Simulation summary

When Ta<sub>2</sub>S<sub>3</sub> (#11) is calculated with GGA-PBEsol, the mean atomic volume is 17.1 A^3/atom.

We ran GGA-PBEsol on Ag<sub>2</sub>HgSnS<sub>4</sub> (#31) and found that its mean atomic volume is 23.9 A^3/atom.

When Ga2Te5 (Cmc21) is calculated with rVV10, the mean atomic volume is 33.3 A^3/atom.

When In<sub>6</sub>AlGa<sub>3</sub>P<sub>10</sub> (#5) is calculated with r²SCAN, the mean atomic volume is 23.5 A^3/atom.

When HfTi<sub>3</sub>MoIr<sub>3</sub> (#15) is calculated with MACE-MPA-0 (machine-learned potential), the mean atomic volume is 15.7 A^3/atom.

We ran r²SCAN on BaAl2Sn2 (P4/nmm) and found that its mean atomic volume is 27.6 A^3/atom.

When PdPtGe (#129) is calculated with MACE-MPA-0 (machine-learned potential), the mean atomic volume is 16.2 A^3/atom.

We ran PET-OMat-S (machine-learned potential) on Rb2AsSnH (P21/m) and found that its mean atomic volume is 32.9 A^3/atom.